Calculated properties

a free-standing (110) film of 8 cation layers cut from polar orthorhombic (Pca21) HfO2, polar axis c, with 1 × (O added as a peroxide) on each face per 36 Å² cell by r²SCAN+rVV10 (remark: the same calculation in HSE06 missed its lab check; the k-mesh can miss a band edge) => ionisation energy (from the bulk band edge, face with the higher vacuum level) 8.56 eV, ionisation energy (from the bulk band edge, face with the lower vacuum level) 6.73 eV